DFT results

amorphous oxide of In and Zn in the atomic ratio 1:3, O atom (neighbours Zn at 1.87 Å (which has 3 O), Zn at 1.94 Å (4 O), Zn at 2.03 Å (4 O), Zn at 2.04 Å (4 O); 2.04 Å from the defect) at an O vacancy holding one H (charge 0; as H on metal; the missing O was bonded to 4 Zn; nearest metals Zn at 1.9 Å, Zn at 2.1 Å, Zn at 2.1 Å, Zn at 2.7 Å and Zn at 3.3 Å) by HSE06 on r2SCAN geometries (remark: a learned potential made the glass; the structure isn't a minimum in HSE06; it may ionize in a larger cell; this form is never the stable one in HSE06) -> net s spin on the atom (in its PAW sphere) 0.004 electrons, net p spin on the atom (in its PAW sphere) 0.035 electrons
rutile SnO2 (P4_2/mnm), substitutional nitrogen impurity at the oxygen site paired with a substitutional indium impurity at the tin site, charge +3, spin 1/2, about C1 symmetry, nucleus: Sn with 6 O at 2.02 to 2.24 Å, 3.1 Å from the atom with the most spin by HSE -> net spin on the atom (in its Voronoi cell) 0.008 electrons, net s spin on the atom (in its PAW sphere) 0.005 electrons, net p spin on the atom (in its PAW sphere) 0.005 electrons, net d spin on the atom (in its PAW sphere) 0.003 electrons
aq. reaction producing Si(OH)(NH2)3 + SiH4 from Si(NH2)3(SiH3) + H2O, undissociated solutes at 1 mol L⁻¹ in pure water, no explicit solvent molecules by ωB97M-V/SMD//B3LYP-D4 (remark: checked against only a few measurements) -> Gibbs energy of reaction at 25 °C -127.9 kJ/mol, electronic energy of reaction -118.9 kJ/mol
Ga2O3 with an amorphous structure, O atom (bonded to 3 Ga; 2.86 Å from the defect) at an O vacancy (charge 0; the missing O was bonded to 2 Ga; nearest metals Ga at 1.4 Å, Ga at 1.6 Å, Ga at 2.7 Å, Ga at 3.6 Å and Ga at 3.6 Å) by LAK on r2SCAN geometries (remark: such values missed their lab check; a learned potential made the glass) -> quadrupole coupling C_Q of ¹⁷O 6.14 MHz
TaC (Fm-3m), isolated 2.23 nm thick (100) slab, conduction along [011] at 300 K, 10 atomic planes thick by r²SCAN (remark: not checked against measurements) -> ballistic conductance per width (Fermi level shifted by -0.2 eV) 27.2 G₀/nm, ballistic conductance per width (Fermi level shifted by -0.1 eV) 28.2 G₀/nm, ballistic conductance per width (Fermi level shifted by +0.1 eV) 29.8 G₀/nm, ballistic conductance per width (Fermi level shifted by +0.2 eV) 33.7 G₀/nm
Pca2₁ HfO2 with 12.5% La on cation sites and 6.25% F on anion sites, at zero stress, single quasirandom Hf28La4O60F4 supercell without domain walls, tensor axes: 1 long axis, 3 along P (P = 0 in fluorite) by GGA-PBEsol (remark: not checked against measurements) -> elastic constant C11 329 GPa, elastic constant C22 344 GPa, elastic constant C33 356 GPa, elastic constant C23 134 GPa, elastic constant C13 117 GPa, elastic constant C12 133 GPa
cleavage of the Sn–O bond by aqueous HF2⁻ in the Sn(OH)2F-OSn(OH)3 cluster model of SnO2, microsolvated by 3 extra waters, 1 mol/L etchant, metal binds the entering ligand first by PBE0-D3(BJ)/SMD//B3LYP-D4 (remark: this method missed its lab check; the metal has fewer neighbors than in many solids, so may react far more easily than its film; the metal may hold too few waters; ωB97M-V's barriers on metals are below measured ones; forms with a further bridge, which can be much lower, were left out) -> Gibbs energy barrier at 25 °C (largest rise from the reactants or any minimum reached first) 85.0 kJ/mol, log10 of the Eyring rate per bond in s⁻¹ (25 °C, 1 mol/L of etchant) -2.1
monoclinic ZrO2 (P21/c), Ir on Zr's site, net spin 0 μB at charge -1 and 1 μB at charge -2 by r²SCAN (remark: a lower electronic state was found; one charge is never the lowest (negative U); one vibration describes it poorly; from an extrapolated curve; such values missed their lab check) -> Huang Rhys factor (charge -2, from the geometry of charge -1) 88
hydrogen-covered (0001) face of 4H-SiC with bilayer-high surface steps, reaction SiH4(g) + H* → SiH3* + H2(g) (exchange with a surface group; the molecule's Si atom gives one of its own H atoms to the leaving group, and takes the surface's) at a surface C atom at a step's edge, 2.62 nm² surface cell by ωB97M-V//r2SCAN+rVV10 (remark: not checked against measurements; a higher saddle may lie on the way; the saddle covers only a later part of the step; the saddle covers only part of the step) -> reverse barrier (from the adsorbed products) 2.96 eV
O vacancy near the amorphous Al2O3/β-Ga2O3(-201) interface, 3.3 Å inside β-phase Ga2O3 from interface #1 by HISS (remark: one site in one model; shallow levels aren't counted) -> stable charge with the Fermi level at the VBM of β-Ga2O3 2 e, stable charge with the Fermi level at the CBM of β-Ga2O3 0.00 e
beta-Si3N4, interstitial silver, charge -2, spin 1/2, about Cs symmetry, nucleus: N with 4 Si at 1.75 to 1.93 Å, 1.92 Å from the atom with the most spin by PBEsol on HSE06 geometries (remark: this charge is never the stable one) -> isotropic ¹⁴N hyperfine coupling a 6.95 MHz, axial ¹⁴N hyperfine coupling b (A∥ = a + 2b) 4.25 MHz, quadrupole coupling eQVzz/h of ¹⁴N -1.02 MHz, net spin on the atom (in its Voronoi cell) 0.085 electrons
amorphous In-Ga-Zn oxide (In:Ga:Zn = 2:3:1), O atom (of a hydroxyl; neighbours Ga at 1.89 Å (which has 4 O), In at 2.14 Å (4 O); H at 0.990 Å; 0.99 Å from the defect) at an O vacancy holding two H (charge +2; as one H on metal and a hydroxyl; the missing O was bonded to 1 In and 2 Ga; nearest metals Ga at 1.8 Å, In at 2.2 Å, Ga at 2.5 Å, Ga at 3.4 Å and Ga at 3.8 Å) by HSE06 on r2SCAN geometries (remark: such values missed their lab check; a learned potential made the glass) -> quadrupole coupling C_Q of ¹⁷O 6.03 MHz, field-gradient asymmetry η 0.65
Ni3Si (Pm-3m), Ag solute, chemical potentials bounded by the elemental phases or spontaneous vacancy formation, competing compounds not considered by r²SCAN (remark: not checked against measurements) -> equilibrium activation energy of diffusion as an interstitial, from its most stable site (Ni-rich) 5.33 eV, equilibrium activation energy of diffusion as an interstitial, from its most stable site (Si-rich) 5.60 eV
O diffusing along the (11-21)[1-100] STGB of hcp Ti by RPBE (remark: the same calculation in r2SCAN missed its lab check) -> activation energy including any defect formation (along [1-100]) 2.14 eV, activation energy including any defect formation (along [11-2-6]) 2.14 eV, activation energy in the easiest direction minus the bulk's 0.20 eV, activation energy in the easiest direction minus the bulk's, plus the segregation energy 0.20 eV
reactant complex (RC) of the protolysis NiCl2(g) + CH3SH(g) → Ni(CH3S)Cl(g) + HCl(g), 2S+1 = 3 by PBE0-D3(BJ)//ωB97X-D3(BJ) (remark: not checked against measurements) -> enthalpy at 298 K relative to the separated reactants -98.1 kJ/mol
a-HfO2 (6.7 F/nm²), surface Hf atom (bonded to 5 O, and to F of the adsorbate; 4.0 Å below the adsorbate-free surface's top heavy atom) beside reacted XeF2 (split into Xe (with no bond to the surface) and 2 × F (on Hf)), surface coverage 0.84 nm⁻² by PBEsol ΔSCF on r2SCAN+rVV10 geometries (remark: its lab check passed, but had no case like this; one small patch, and a learned potential made the glass; the surface is metastable, as it has a lower form; other products may be lower; less sure for a transition metal in a compound) -> core-level Hf 4f7/2 binding-energy shift (relative to the substrate's own line) 0.39 eV